* Cu2GeTe3(121) on top of hexagonal MoS2(0001): r²SCAN+rVV10 with HSE06 band edges (remark: this method failed a lab check: a barrier's change between two metals on one substrate) ΦBn 0.808 eV, ΦBp 0.639 eV
* Ag(111) on top of BaB2Se6(001): r²SCAN+rVV10 with HSE06 band edges (remark: this method failed a lab check: a barrier's change between two metals on one substrate) ΦBn 1.21 eV, ΦBp 1.39 eV
* 1L MoSSe (S side down) in contact with Cr(110): r²SCAN+rVV10 with HSE06 band edges (remark: the sheet didn't stay whole; this method failed a lab check: a barrier's change between two contacts, against spectra) ΦBn 0.740 eV, ΦBp 1.21 eV
* monolayer MoSSe (Se side down) on Os(0001): r²SCAN+rVV10 with HSE06 band edges (remark: this method failed a lab check: a barrier's change between two contacts, against spectra) ΦBn 0.955 eV, ΦBp 0.992 eV
* Ni2In3(10-10) on top of BaSb2O6(10-12): r²SCAN+rVV10 with HSE06 band edges (remark: this method failed a lab check: a barrier's change between two metals on one substrate) ΦBn 0.733 eV, ΦBp 4.13 eV
* Ag(111) on top of BaMg2P2(10-11), fit 4: r²SCAN+rVV10 with HSE06 band edges (remark: this method failed a lab check: a barrier's change between two metals on one substrate) ΦBn 0.515 eV, ΦBp 1.24 eV
* monolayer GeSe on Ni(111): r²SCAN+rVV10 with HSE06 band edges (remark: the sheet didn't stay whole; this method failed a lab check: a barrier's change between two contacts, against spectra) ΦBn 0.914 eV, ΦBp 0.956 eV
* TiB2(10-12) on top of PtO2(110): r²SCAN+rVV10 with HSE06 band edges (remark: this method failed a lab check: a barrier's change between two metals on one substrate) ΦBn 1.16 eV, ΦBp 0.951 eV
* Fd-3m ScNi2(100) on Pmn21 AgCd2GaS4(100): r²SCAN+rVV10 with HSE06 band edges (remark: this method failed a lab check: a barrier's change between two metals on one substrate) ΦBn 0.130 eV, ΦBp 2.10 eV
* 1L WS2 in contact with Zr(10-10): r²SCAN+rVV10 with HSE06 band edges (remark: this method failed a lab check: a barrier's change between two contacts, against spectra) ΦBn 0.691 eV, ΦBp 1.38 eV
* Ag(100) on top of Rb2HgO2(001): r²SCAN+rVV10 with HSE06 band edges (remark: this method failed a lab check: a barrier's change between two metals on one substrate) ΦBn 2.62 eV, ΦBp 0.772 eV
* ScAl3(111) on top of ZnO(11-20): r²SCAN+rVV10 with HSE06 band edges (remark: this method failed a lab check: a barrier's change between two metals on one substrate) ΦBn -0.0888 eV, ΦBp 2.61 eV
* Au(111) on top of KLaO2(0001): r²SCAN+rVV10 with HSE06 band edges (remark: this method failed a lab check: a barrier's change between two metals on one substrate) ΦBn 4.43 eV, ΦBp 0.703 eV
* Fm-3m TiN(100) on Pmn21 Cu2HgSiS4(010): r²SCAN+rVV10 with HSE06 band edges (remark: this method failed a lab check: a barrier's change between two metals on one substrate) ΦBn 0.627 eV, ΦBp 1.01 eV
* R32 Ni3S2(10-11) on Fm-3m YN(100): r²SCAN+rVV10 with HSE06 band edges (remark: this method failed a lab check: a barrier's change between two metals on one substrate) ΦBn 0.346 eV, ΦBp 0.718 eV
* CuAl(001) on top of AgGaS2(101): r²SCAN+rVV10 with HSE06 band edges (remark: this method failed a lab check: a barrier's change between two metals on one substrate) ΦBn 0.803 eV, ΦBp 1.47 eV